DFT results

At the r2SCAN+U level, CrSnF4 (C2/c) shows an energy separation between the spin-up and spin-down valence band maxima of 1.88 eV and an absolute difference between majority- and minority-spin CBM energies of 0.34 eV.
At the r2SCAN level, orthorhombic Pt$_{3}$Rb$_{2}$S$_{6}$Zr (Fmmm, #69) shows a Zr-site V$_{zz}$ of -5.21 ×10²¹ V/m², an EFG asymmetry (Zr) of 0.04, a magnitude of the Zr quadrupole coupling constant of 22.2 MHz and a highest-frequency Zr NQR line of 6.65 MHz.
At the r2SCAN level, trigonal Fr$_{2}$H$_{6}$LiMn (P$\bar{3}$m1, #164) shows a calculated smallest direct band-gap energy E$_{g}$,dir of 0.91 eV and a calculated fundamental gap including spin–orbit effects of 0.86 eV.
According to r2SCAN, cubic HfIrMgPd (F$\bar{4}$3m, #216) has a bulk modulus of 169 GPa.